Computed values

Calculations on cubic Ca3CTe in Pm-3m (-2.25% uniaxial deformation along [001]) with PBE0 yield a calculated band gap of 0.00 eV. With GGA-PBE, we obtain for tetragonal HfSn3Se8 in P-4m2 (at a pressure of 8 GPa) a calculated band gap of 0.00 eV. With HSE06@PBE, we obtain for tetragonal ordered Ba0.5Ca0.5F2 in P4/mmm a calculated band gap of 8.30 eV. With rev-vdW-DF2, we obtain for orthorhombic HfNb2O6 in C222 a calculated band gap of 0.00 eV. Calculations on a 2D form of tungsten disulfide (WS2) (+1% in-plane uniaxial strain perpendicular to the shortest lattice vector) with HSE06@PBE yield a calculated band gap of 2.42 eV. Calculations on trigonal In2GaP3 in P3m1 with B3PW91 yield a calculated band gap of 1.67 eV. Calculations on trigonal ZrSeS in P-3m1 with PBE+D3(BJ) (remark: doubtful: the gap is so narrow that the bands may be crossed or inverted) yield a calculated band gap of 0.05 eV. In the lab, it shows a band gap of 1.46 eV (single crystal, n-type, approximate). With LAK, we obtain for trigonal ordered Ge0.75Si0.25 in P3m1 a calculated band gap of 0.61 eV.